At the r²SCAN level, the F-43m InSb host with mercury incorporated at 3.12% of the indium lattice positions (4.5×10²⁰ cm⁻³) (neutral dopants in a periodic supercell, lattice constants fixed at the undoped r2SCAN+rVV10 values, without SOC) (remark: not checked against measurements) shows a dopant scattering strength for holes 0.25 eV from the band edge at scattering vector 0.48 Å⁻¹, as rms matrix element times cell volume of 74 eV Å³. At the RPBE level, one Bi adatom at the A step of Re(0001), the step with a square microfacet shows an energy change for attachment to the step from the lower terrace, relative to the terrace site of -0.921 eV. According to r²SCAN, a Ga atom (bonded to 4 O; 3.59 Å from the defect) at an O vacancy holding one H (charge -1; as H on metal; the missing O was bonded to 3 Ga; nearest metals Ga at 1.8 Å, Ga at 1.8 Å, Ga at 1.9 Å, Zn at 3.6 Å and Ga at 3.6 Å) in amorphous ternary oxide containing gallium and zinc in a mole ratio of 5 to 1 (remark: such values missed their lab check; a learned potential made the glass; metals trap two of the electrons) has a ⁷¹Ga quadrupolar coupling constant C_Q of 9.6 MHz and an asymmetry parameter η of the electric field gradient tensor of 0.60. At the r²SCAN+rVV10 level, the reaction MoOCl4 → MoOCl3* + Cl* (dissociative adsorption) on uncovered Pt(111) surface (1.07 nm² surface cell) (remark: not checked against measurements; its electronic state is in doubt) shows an adsorption energy prior to reaction, negative for binding of -2.57 eV. According to HSE06 ΔSCF on r²SCAN geometries, an In atom (neighbours O at 2.06, 2.07, 2.16, 2.23 and 2.31 Å; nearest metal Zn at 3.20 Å; 3.67 Å from the defect) at an O vacancy (charge +2; the missing O was bonded to 2 In and 2 Zn; nearest metals Zn at 2.1 Å, Zn at 2.2 Å, In at 2.3 Å, In at 2.8 Å and In at 3.3 Å) in amorphous ternary oxide containing indium and zinc in a mole ratio of 1 to 1 (remark: not checked against measurements; a learned potential made the glass; without the cell's charged background, about 0.2 eV higher per unit of positive charge) has an EB(In 3d) − ⟨EB(In 3d, defect-free film)⟩ of 0.66 eV. According to PBEsol, the band of the O-H stretch of weakly hydrogen-bonded OH bonded to two Al (the lower in wavenumber of 2 such; one mode per cell) at the reacting site before the step O-SiMe3* + ZnEt2 → O-ZnEt* + SiMe3Et (earlier: SiMe3(NMe2) binds at O-H and loses NMe2 as HNMe2) on hydroxylated (0001) surface of α-Al2O3 at a bridging OH coverage of 15.3 nm⁻² (cell area 1.4 nm²) has a d_avg of the bonds involved in the stretching mode of 0.969 Å. According to RPBE//rev-vdW-DF2, the reaction AlH3(N(CH3)3)* → AlH2(N(CH3)3)* + H* on Al-terminated Al3Ta(110) precovered with 8.6 CH3O per nm² (1.4 nm² cell) (remark: the layer has a lower arrangement that the search missed; the surface itself rearranges; the layer rearranges into a higher form than its reference, and a lower one may exist; only an estimate, as no saddle converged; it binds differently on the clean surface; the clean surface's value is doubtful) has a ΔETS relative to the clean surface (gas-phase reference for both) of 2.17 eV. According to r²SCAN, an O atom (neighbours Ga at 1.87 Å (which has 4 O), Ga at 1.91 Å (4 O), Ga at 2.01 Å (4 O); 2.73 Å from the defect) at an O vacancy with one H 2.6 Å away (charge 0; as H on metal; the missing O was bonded to 1 Ga and 3 Zn; the metals nearest to the vacant site are Ga at 2.0 Å, Zn at 2.3 Å, Zn at 2.6 Å, Zn at 2.8 Å and Zn at 3.3 Å) in amorphous InGaZnO4 of low density (5.53 g/cm³) (remark: not checked against measurements; a learned potential made the glass; the structure isn't a minimum in HSE06; it may ionize in a larger cell; this form is never the stable one in HSE06) has an isotropic hyperfine interaction constant of the ¹⁷O nucleus of -82.2 MHz, a ¹⁷O hyperfine principal value (smallest in magnitude) of -76.2 MHz, an intermediate-magnitude principal value of the ¹⁷O hyperfine tensor of -76.4 MHz and a ¹⁷O HFC tensor principal value of greatest magnitude of -94.1 MHz. At the r²SCAN level, B segregant at the N-terminated Cu(111)/WC-type TaN(0001) coincidence interface (interfacial solute density of one atom per 0.66 nm², 4:3 surface cells in coincidence at 30°, TaN side strained by -0.6% and -0.6%) (remark: this method missed its lab check; an idealized interface, with no sites tried inside the TaN; the fracture surfaces are metastable) shows a solute-induced change in the work of separation per solute atom in the Rice-Wang model, solute on the Cu side after fracture (negative = embrittling) of 1.31 eV and a solute-induced change in work of separation, with the solute on the Cu side after fracture of 0.32 J m⁻². At the PBEsol on rescaled r²SCAN geometries level, the bound vacancy–fluorine pair in Os (P6_3/mmc, #194) (fluorine uptake from HF with H2 evolution, at a site bordered by 3 Os, counting the cost of creating the vacancy) (remark: not checked against measurements) shows a solution energy E_sol excluding zero-point energy of 6.06 eV and a solution energy including r2SCAN zero-point energy of 6.01 eV. At the rev-vdW-DF2 level, an ordered monolayer of the phosphonic acid C7H9O3P (R-PO(OH)2 → RPO3H* + H*, R = benzyl, H* on a surface anion) on bare rutile SnO2(110) (packing density 2.33 molecules/nm², 1 per supercell) (remark: this kind of calculation missed its lab check; sensitive to the slab's thickness; such tilts were far too large; protons moved, so the layer isn't quite the equation's product) shows a chain tilt with respect to the substrate normal of 61 deg. At the HSE06-D3(BJ) on r²SCAN+rVV10 geometries level, a bilayer of GaSe-type GaInTe2 (Te-Ga-In-Te from the bottom) on GaSe-type GaInTe2 (Te-In-Ga-Te from the bottom) in AbbA AbbA stacking (bottom-up stacking notation, uppercase anions) (remark: not checked against measurements; sensitive to the layer spacing, which this method didn't relax) shows a ΔE vs. AbbA BccB stacking of 163.58 meV per unit cell.